Computed values

aqueous [Sb(C6H5O7)(OH)3]⁻, octahedral, singlet, ligand bound by 1 alcohol O and 2 carboxyl O, protonated at carboxyl O; ligand, in any protonation state: citrate
functional: B3LYP-D4/C-PCM with no outer waters
O–H bond length of the H with the most positive partial charge: 0.973 Å
vibrational zero-point energy: 416.9 kJ mol⁻¹
coordination number of Sb: 6

beta-Ga2O3, Ca_Ga-Li_i associate, q = +1, S = 1/2, 6-fold coordinated Ga site with a mean O–Ga distance of 2.00 Å, approximate C1 symmetry
functional: HSE06
N↑ − N↓ summed over all Ca atoms: 0.00 electrons
N↑ − N↓ summed over all Ga atoms: -0.01 electrons
N↑ − N↓ summed over all Li atoms: 0.00 electrons
N↑ − N↓ summed over all O atoms: 1.02 electrons